LiYPdGe (F-43m) by PET-OMat-S (machine-learned potential) -> volume per atom 17.4 Å³ per atom
SrMgTi₂O₆ (Fm-3m) by GGA-PBEsol -> isotropic shear modulus μ (Hill approximation) 106.7 GPa, modulus of elasticity (Hill average) 269.5 GPa, maximum zone-centre phonon frequency ω_max of the modelled cell 877.8 cm^-1, ν_VRH 0.263, speed of sound (longitudinal, polycrystalline) 8.669 km s⁻¹, transverse wave speed cT in a polycrystalline solid 4.916 km s⁻¹
Sc4RhIn (P4/mmm) by MACE-MPA-0 (machine-learned potential) -> bulk modulus K 67 GPa
MgCd2HgSe4 (I-42m) by GGA-PBEsol -> enthalpy of formation -0.63 eV per atom
Ti₆Nb₂VZn₃ (Cmmm), biaxial ε∥ = +1.2%, (001) plane by r²SCAN (remark: without LO-TO splitting) -> highest-frequency Γ mode without LO–TO splitting 255 cm^-1
FeCo₃Pt₂ (P2/m) by EAM (force field) -> volume per atom 12.1 Å³ per atom
La₂Rh₃Ge (R-3m) by GGA-PBEsol -> volume per atom 18.4 Å³ per atom
HfReSn₂S₈ (C2/m) by r²SCAN+D3(BJ) -> volume per atom 22.4 Å³ per atom
NbWVC₃ (Cm) by PET-OMAD-S (machine-learned potential) (remark: without LO-TO splitting) -> highest-frequency Γ mode without LO–TO splitting 693 cm^-1
Pt₅Sn (C2/m) by GGA-PBEsol -> volume per atom 15.7 Å³ per atom
CaCo₂Si₂ (I4/mmm), under uniaxial strain of +3% in the [110] direction by MACE-MPA-0 (machine-learned potential) -> softest optical mode frequency at q = 0 (negative if unstable) 171.9 cm^-1
Hf₄Ru (I4/m) by GGA-PBEsol -> bulk modulus K 133 GPa